Calculated properties

With PET-OMat-S (machine-learned potential), we obtain for TiSc4Sb5 in No. 139 a volume of 25 Å³ per atom. Calculations on Au3Ag3In2 in Pmmm with PET-OMat-S (machine-learned potential) yield a volume of 19 Å³ per atom. With PBEsol, we obtain for SrAs2Se3S in P1 a volume of 27 Å³ per atom. With PBEsol, we obtain for Ge5Se3S3 in No. 8 a volume of 21 Å³ per atom. With PET-MAD-S 1.6 (machine-learned potential), we obtain for Zn2GePbAs4 in Fmm2 a volume of 24 Å³ per atom. Calculations on Ir4FeCr4 in No. 44 with PBEsol (remark: doubtful: two programs disagree under PBEsol) yield a volume of 12 Å³ per atom. Calculations on MnKF6 in No. 166 with SevenNet-0 (machine-learned potential) yield a volume of 15 Å³ per atom. With HSE06+D3, we obtain for SnSiAs2S2 in P1 a volume of 26 Å³ per atom. With PET-OMat-S (machine-learned potential), we obtain for Mn3B2 in No. 127 a volume of 9 Å³ per atom. With r2SCAN, we obtain for SnPd4Ni2Sr2 in No. 5 a volume of 19 Å³ per atom. Calculations on Cs5F4Cl in C2/m with PET-MAD-S 1.6 (machine-learned potential) yield a volume of 30 Å³ per atom. With MACE-MPA-0 (machine-learned potential), we obtain for AlGa3Ba in No. 107 a volume of 23 Å³ per atom. Calculations on FePt2Ni in C2/m with HSE06 yield a volume of 14 Å³ per atom. With PBEsol, we obtain for CrFe5Ni6 in C2/m (remark: doubtful) a volume of 11 Å³ per atom. With PBEsol, we obtain for Ag2Pd5La in No. 139 a volume of 17 Å³ per atom. With PBEsol, we obtain for GaMg2SbN4 in No. 26 a volume of 13 Å³ per atom. With SevenNet-l3i5 (machine-learned potential), we obtain for ZnFeTi4 in No. 123 a volume of 15 Å³ per atom. Calculations on RhFeTi4 in No. 123 with SevenNet-0 (machine-learned potential) yield a volume of 15 Å³ per atom. Calculations on CrW8 in No. 139 with r2SCAN+rVV10 yield a volume of 15 Å³ per atom. Calculations on Ru2YCP in No. 63 with optPBE-vdW yield a volume of 15 Å³ per atom. Calculations on EuRbSe2 in No. 166 with PET-OMat-S (machine-learned potential) yield a volume of 33 Å³ per atom. With r2SCAN+rVV10, we obtain for Ga2BN2P in No. 44 a volume of 12 Å³ per atom. With Stillinger-Weber (force field), we obtain for Hg8S6TeSe in No. 8 a volume of 26 Å³ per atom. Calculations on Al2Au3 in No. 62 with PBEsol yield a volume of 17 Å³ per atom.